Simulation summary

compound & symmetry & case & theory & remark & result & observed \\
\hline
HfTa$_{4}$C$_{5}$ (tetratantalum hafnium pentacarbide) & R-3m, rhombohedral & O on the C site (site 1 of 3), 1/20 substitution & PBEsol & - & density of electronic states g(E) within roughly 0.4 eV on either side of the Fermi level 0.284 states/eV per atom & - \\
Ti6GaBSb & P-6 & neutral Ti vacancy (14-fold site), 27-atom cell & SCAN & - & density of electronic states g(E) within roughly 0.4 eV on either side of the Fermi level 0.905 states/eV per atom & - \\
intermetallic Fe$_{6}$Co$_{5}$Ni & Pmmm, orthorhombic & neutral Co monovacancy (site 3 of 3), 24-atom supercell & PBE & - & density of electronic states g(E) within roughly 0.4 eV on either side of the Fermi level 0.810 states/eV per atom; near-E$_{F}$ spin polarization -61.86 %; total spin moment per cell 50.68 μB; max. atomic spin moment m$_{s}$ 2.842 μB & - \\
ZnCd$_{3}$Te$_{4}$ (zinc cadmium telluride) & Pm-3m, cubic & - & PBEsol & - & density of electronic states g(E) within roughly 0.4 eV on either side of the Fermi level 0.379 states/eV per atom & - \\
V6FeNi & Pm-3 & Cr substituting for Fe, 1 in 4 & revTPSS & - & density of electronic states g(E) within roughly 0.4 eV on either side of the Fermi level 1.034 states/eV per atom & - \\
cubic vanadium carbide & - & Ta on the vanadium site, 1/16 substitution & LAK & - & density of electronic states g(E) within roughly 0.4 eV on either side of the Fermi level 0.512 states/eV per atom & - \\
MoWGe$_{2}$Si$_{2}$ & Amm2, orthorhombic & - & r2SCAN & - & density of electronic states g(E) within roughly 0.4 eV on either side of the Fermi level 0.154 states/eV per atom & - \\
NbSiC$_{2}$ & P3m1, trigonal & Y on the Nb site (site 3 of 3), 1/9 substitution & rev-vdW-DF2 & - & density of electronic states g(E) within roughly 0.4 eV on either side of the Fermi level 0.347 states/eV per atom & - \\
intermetallic Ru$_{2}$CoNiAl$_{4}$ & Cmmm, orthorhombic & - & revTPSS & - & density of electronic states g(E) within roughly 0.4 eV on either side of the Fermi level 0.487 states/eV per atom & - \\
CsCl-type RhMg & - & neutral B interstitial defect, 32-atom supercell & LDA & - & density of electronic states g(E) within roughly 0.4 eV on either side of the Fermi level 0.556 states/eV per atom & - \\
Ta$_{3}$Hf$_{2}$CN$_{4}$ & Cm, monoclinic & - & SCAN & - & density of electronic states g(E) within roughly 0.4 eV on either side of the Fermi level 0.317 states/eV per atom & - \\
Ti3C2F & P-4m2 & - & PBEsol & - & density of electronic states g(E) within roughly 0.4 eV on either side of the Fermi level 0.756 states/eV per atom; isotropic shear modulus μ (Hill approximation) 70.01 GPa; modulus of elasticity (Hill average) 183.1 GPa; elastic tensor component C$_{11}$ 375.4 GPa; elastic tensor component C$_{12}$ 83.31 GPa; elastic tensor component C$_{13}$ 77.48 GPa & - \\
Ru$_{5}$Si$_{3}$ (ruthenium silicide) & Pbam, orthorhombic & - & vdW-DF2 & - & density of electronic states g(E) within roughly 0.4 eV on either side of the Fermi level 0.721 states/eV per atom & - \\
VMoS$_{2}$Se$_{2}$ & P3m1, trigonal & Sb on the Se site (next to 3 Mo), 1/8 substitution & LDA & - & density of electronic states g(E) within roughly 0.4 eV on either side of the Fermi level 0.549 states/eV per atom; total spin moment per cell 0.016 μB; max. atomic spin moment m$_{s}$ 0.006 μB & - \\
ThSc$_{3}$As$_{4}$ (thorium scandium arsenide) & Pm-3m, cubic & - & r2SCAN+rVV10 & - & density of electronic states g(E) within roughly 0.4 eV on either side of the Fermi level 0.281 states/eV per atom & - \\
Fe (iron) & R-3m, rhombohedral & with +4.5% equibiaxial strain applied parallel to (111) & r2SCAN & - & density of electronic states g(E) within roughly 0.4 eV on either side of the Fermi level 0.677 states/eV per atom; near-E$_{F}$ spin polarization -65.22 %; max. atomic spin moment m$_{s}$ 2.895 μB & unstrained Fe (γ (fcc), Fm-3m): ordered moment 0.7 μB (for Fe, approximate, metastable γ-Fe at low temperature) \\
TaNbN$_{2}$ (tantalum niobium nitride) & Pmm2, orthorhombic & O on the N site (next to 2 Nb and 4 Ta), doped with 12.5% oxygen & optB88-vdW & doubtful & density of electronic states g(E) within roughly 0.4 eV on either side of the Fermi level 0.159 states/eV per atom & - \\
intermetallic HfZr$_{3}$ & P6$_{3}$/mmc, hexagonal & - & WC & - & density of electronic states g(E) within roughly 0.4 eV on either side of the Fermi level 1.032 states/eV per atom & - \\
Au (gold) & Im-3m, cubic & - & PBE & - & density of electronic states g(E) within roughly 0.4 eV on either side of the Fermi level 0.286 states/eV per atom & - \\
HfSSe & P-6m2, hexagonal & neutral Hf monovacancy (next to 6 Se), 24-atom supercell & SCAN & - & density of electronic states g(E) within roughly 0.4 eV on either side of the Fermi level 0.268 states/eV per atom & - \\
W$_{2}$Nb$_{2}$SSe$_{7}$ & Pm, monoclinic & Br on the Se site (site 7 of 7), 1/14 substitution & r2SCAN & - & density of electronic states g(E) within roughly 0.4 eV on either side of the Fermi level 0.268 states/eV per atom & - \\
SnSi2 & P3m1 & - & PBEsol & - & density of electronic states g(E) within roughly 0.4 eV on either side of the Fermi level 0.102 states/eV per atom & - \\
NaTl-type LiZn & Fd-3m & - & PBEsol & - & density of electronic states g(E) within roughly 0.4 eV on either side of the Fermi level 0.315 states/eV per atom & - \\
Si$_{6}$C$_{5}$Ge & Cm, monoclinic & - & GFN1-xTB (tight binding) & - & density of electronic states g(E) within roughly 0.4 eV on either side of the Fermi level 0.090 states/eV per atom & - \\